HSE06 gives ordered Mg$_{0.8}$Zn$_{0.2}$S (I4/m, #87) a calculated band gap of 2.9 eV.

r2SCAN gives the (010) surface of Tb3Pd3Ga8 (Cmcm) an adsorption energy of whole H2 in r2SCAN of -0.16 eV.